First-principles data

## monoclinic ZrO2 in P21/c, vanadium (V, which isn't a vacancy) on Zr's site, charge +2, spin 1/2, about C1 symmetry, nucleus: O with 3 Zr at 2.05 to 2.16 Å, 2.61 Å from the atom with the most spin
DD-PBE0 on HSE06 geometries results
remark: a lower, rearranged state exists
isotropic ¹⁷O hyperfine constant A_iso: -11.7 MHz
¹⁷O anisotropic HFCC A_aniso (A∥ = A_iso + 2A_aniso): -14.7 MHz
¹⁷O C_Q: -0.85 MHz
integrated spin magnetization in the atom's Voronoi volume: 0.087 electrons

## monoclinic hafnium dioxide, F_O-Ti_Hf associate, charge 0, spin 1/2, on the O site with 3 Hf at a mean 2.08 Å, about C1 symmetry, nucleus: O with 1 Ti at 2.12 Å and 3 Hf at 2.12 to 2.22 Å, 2.12 Å from the atom with the most spin
r²SCAN on HSE06 geometries results
remark: in a test radical the isotropic part was over 25% off the all-electron value
isotropic ¹⁷O hyperfine constant A_iso: 0.73 MHz
¹⁷O anisotropic HFCC A_aniso (A∥ = A_iso + 2A_aniso): -1.50 MHz

## α-quartz silicon dioxide in P3221, #154, Tc_Si center, charge -1, spin 2, about C2 symmetry, nucleus: O with 2 Si at 1.61 to 1.63 Å, 4.24 Å from the atom with the most spin, mean of 2 alike
HSE06 results
isotropic ¹⁷O hyperfine constant A_iso: -0.63 MHz
¹⁷O anisotropic HFCC A_aniso (A∥ = A_iso + 2A_aniso): -0.32 MHz
¹⁷O C_Q: -4.74 MHz
nuclear quadrupole coupling asymmetry η: 0.36
integrated spin magnetization in the atom's Voronoi volume: 0.005 electrons
integrated p spin density inside the atomic PAW sphere: 0.004 electrons

## zircon-type hafnium orthosilicate, La_Hf-P_Si associate, charge +1, spin 1/2, about C2v symmetry, nucleus: O with 1 Si at 1.62 Å, 1 Hf at 2.15 Å and 1 La at 2.43 Å, with the most spin, mean of 2 alike
r²SCAN on HSE06 geometries results
remark: not a gapped ground state in this method; in a test radical the isotropic part was over 25% off the all-electron value
isotropic ¹⁷O hyperfine constant A_iso: -12.8 MHz
¹⁷O anisotropic HFCC A_aniso (A∥ = A_iso + 2A_aniso): -17.6 MHz

## sapphire (aluminium oxide), Ga_Al-Mg_Al associate, charge +1, spin 1, about C1 symmetry, nucleus: O with 4 Al at 1.87 to 2.01 Å, 2.5 Å from the atom with the most spin
PBEsol on HSE06 geometries results
isotropic ¹⁷O hyperfine constant A_iso: -4.44 MHz
¹⁷O anisotropic HFCC A_aniso (A∥ = A_iso + 2A_aniso): -11.2 MHz
¹⁷O C_Q: -1.02 MHz
integrated spin magnetization in the atom's Voronoi volume: 0.139 electrons

## ordered Hf0.5Zr0.5O2 in Pc, #7, F_O-W_Hf associate, polar orthorhombic phase, Hf and Zr in alternate (001) planes, charge -1, spin 1, on the O site with 2 Hf and 1 Zr at a mean 2.11 Å, about C1 symmetry, nucleus: O with 2 Zr at 2.13 to 2.25 Å, 1 W at 2.15 Å and 1 Hf at 2.21 Å, 2.15 Å from the atom with the most spin
HSE06 results
isotropic ¹⁷O hyperfine constant A_iso: -2.83 MHz
¹⁷O anisotropic HFCC A_aniso (A∥ = A_iso + 2A_aniso): 2.52 MHz
¹⁷O C_Q: 1.38 MHz
nuclear quadrupole coupling asymmetry η: 0.57
integrated spin magnetization in the atom's Voronoi volume: 0.085 electrons
N_s↑ − N_s↓ in the atom's PAW sphere: 0.001 electrons

## monoclinic gallia, Ca_Ga-Cl_O associate, charge +2, spin 1, on the Ga site with 4 O at a mean 1.84 Å and the O site with 3 Ga at a mean 1.91 Å, about C1 symmetry, nucleus: O with 3 Ga at 1.89 to 2.04 Å, 5.38 Å from the atom with the most spin
PBEsol on HSE06 geometries results
isotropic ¹⁷O hyperfine constant A_iso: -15.9 MHz
¹⁷O anisotropic HFCC A_aniso (A∥ = A_iso + 2A_aniso): -37.2 MHz
¹⁷O C_Q: -4.09 MHz
integrated spin magnetization in the atom's Voronoi volume: 0.474 electrons

## rock-salt magnesia, B_Mg-Li_Mg associate, charge +1, spin 1/2, about Cs symmetry, nucleus: O with 5 Mg at 2.13 to 2.20 Å, with the most spin
PBEsol on HSE06 geometries results
remark: HSE06, which gave the structure, may spread the hole too far
isotropic ¹⁷O hyperfine constant A_iso: -17.6 MHz
¹⁷O anisotropic HFCC A_aniso (A∥ = A_iso + 2A_aniso): -60.3 MHz
¹⁷O C_Q: -7.15 MHz
integrated spin magnetization in the atom's Voronoi volume: 0.411 electrons

## hexagonal lanthanum(III) oxide in P-3m1, #164, Cr_La center, charge 0, spin 3/2, about Cs symmetry, nucleus: O with 1 Cr at 1.94 Å and 3 La at 2.47 to 2.54 Å, 1.94 Å from the atom with the most spin
r²SCAN on HSE06 geometries results
remark: in a test radical the isotropic part was over 25% off the all-electron value
isotropic ¹⁷O hyperfine constant A_iso: -7.88 MHz
¹⁷O anisotropic HFCC A_aniso (A∥ = A_iso + 2A_aniso): 2.40 MHz

## wurtzite ZnO in P63mc, Li on Zn's site next to S on O's site, charge 0, spin 1/2, about Cs symmetry, nucleus: O with 1 Li at 1.88 Å and 3 Zn at 1.94 to 1.95 Å, 3.17 Å from the atom with the most spin
HSE06 results
remark: this charge is never the stable one
isotropic ¹⁷O hyperfine constant A_iso: -12.3 MHz
¹⁷O anisotropic HFCC A_aniso (A∥ = A_iso + 2A_aniso): -10.7 MHz
¹⁷O C_Q: 2.69 MHz
nuclear quadrupole coupling asymmetry η: 0.38
integrated spin magnetization in the atom's Voronoi volume: 0.063 electrons
N_s↑ − N_s↓ in the atom's PAW sphere: 0.002 electrons

## cubic yttrium(III) oxide, Ge_Y-Ge_Y associate, charge -1, spin 1/2, on the Y site with 6 O at a mean 2.28 Å and the Y site with 6 O at a mean 2.28 Å, about C1 symmetry, nucleus: O with 1 Ge at 1.87 Å and 3 Y at 2.36 to 2.45 Å, 1.87 Å from the atom with the most spin
PBEsol on HSE06 geometries results
remark: this charge is never the stable one
isotropic ¹⁷O hyperfine constant A_iso: -69.5 MHz
¹⁷O anisotropic HFCC A_aniso (A∥ = A_iso + 2A_aniso): -16.3 MHz
¹⁷O C_Q: -4.19 MHz
integrated spin magnetization in the atom's Voronoi volume: 0.108 electrons

## zircon-type ZrSiO4, Al_Si-V_O associate, charge 0, spin 1/2, about Cs symmetry, nucleus: O with 1 Si at 1.63 Å and 2 Zr at 2.07 to 2.28 Å, 5.51 Å from the atom with the most spin
r²SCAN on HSE06 geometries results
remark: in a test radical the isotropic part was over 25% off the all-electron value
isotropic ¹⁷O hyperfine constant A_iso: -11.9 MHz
¹⁷O anisotropic HFCC A_aniso (A∥ = A_iso + 2A_aniso): -0.96 MHz